According to r²SCAN+rVV10, rhombohedral TlSbTeSe (R3m) has an rms thermal displacement of Se atoms parallel to c at 298 K of 0.126 Å and an rms displacement of Se perpendicular to c at 298 K of 0.121 Å.